ilmenite-type ZnTiO3 [R-3], (0001) surface, 9.2 Å film by DFT (PBE) -> electron affinity (EA) 3.2 eV
InTe [P63/mmc], sheet, 1 layer by r2SCAN+D3(BJ) -> electron affinity (EA) 3.7 eV